{"formula": "In2SeS", "sg": "P63mc", "xc": "MS2", "calculated band gap [eV]": 0.91}
{"formula": "TiNbGe₄ (titanium niobium germanide)", "sg": "F222", "case": "Ta_Nb, 16.7% Ta", "xc": "PBEsol", "density of states within about 0.4 eV of the Fermi level [states/eV per atom]": 0.355}
{"formula": "Au", "sg": "Fm-3m", "xc": "WC", "density of states within about 0.2 eV of the Fermi level [states/eV per atom]": 0.283, "mean Fermi velocity [10⁵ m/s]": 13.40}
{"formula": "MgIn2HfO6", "sg": "P-3m1", "case": "(11-20) surface, 3.5 Å film", "xc": "HSE06@PBE", "calculated smallest direct gap [eV]": 3.589}
{"formula": "ZrWS4", "sg": "Pc", "case": "Sb substituting for S (next to 5 S, 2 W and 2 Zr), 12.5% Sb", "xc": "r²SCAN", "lattice constant a [Å]": 6.154, "lattice constant b [Å]": 6.334, "lattice constant c [Å]": 6.500, "mean distance from the doped site to its 9 nearest neighbours [Å]": 3.039, "change in volume per atom [%]": 6.675}
{"formula": "Al₃BInP₅", "sg": "Cm", "xc": "r²SCAN", "hole mass (harmonic mean over directions) [m_e]": 0.336}
{"formula": "ordered Hf₀.₅Ti₀.₅N", "sg": "P4/mmm", "xc": "vdW-DF-cx", "density of states within about 0.4 eV of the Fermi level [states/eV per atom]": 0.383}
{"formula": "CdO", "sg": "Fm-3m", "case": "(001) surface, 9.4 Å film", "xc": "WC", "density of states within about 0.2 eV of the Fermi level [states/eV per atom]": 0.170}
{"formula": "intermetallic TiWRu₂", "sg": "P4/mmm", "case": "(110)-oriented surface, 12.5 Å film", "xc": "r²SCAN", "density of states within about 0.2 eV of the Fermi level [states/eV per atom]": 0.761}
{"formula": "CGe₃", "sg": "P-4m2", "case": "(100)-oriented surface, 5.4 Å film", "xc": "PBEsol", "surface energy [J/m²]": 1.10}
{"formula": "LiMg2Pt", "sg": "Fm-3m", "xc": "r²SCAN", "density of states within about 0.2 eV of the Fermi level [states/eV per atom]": 0.348, "mean Fermi velocity [10⁵ m/s]": 8.587}
{"formula": "ordered Si₀.₅Ge₀.₂₅Sn₀.₂₅", "sg": "P3m1", "case": "(11-20)-oriented surface, 8.2 Å film, hydrogen-capped", "xc": "r²SCAN", "calculated band gap [eV]": 1.64}
{"formula": "BInNP", "sg": "P3m1", "case": "(11-20)-oriented surface, 6.8 Å film", "xc": "HSE03", "calculated band gap [eV]": 1.02}
{"formula": "Cd3HgTe4", "sg": "Cm", "case": "(010) surface, 11.5 Å film", "xc": "PET-OMat-S (machine-learned potential)", "surface energy [J/m²]": 0.14}
{"formula": "intermetallic NbW", "sg": "Cmmm", "xc": "PBEsol", "volume [Å³ per atom]": 16.4}
{"formula": "ordered AlP₀.₇₅Sb₀.₂₅", "sg": "Amm2", "case": "Sb_Al⁰ (next to 2 P and 2 Sb), 32-atom cell", "xc": "HSE06", "calculated gap between filled and empty levels [eV]": 0.000}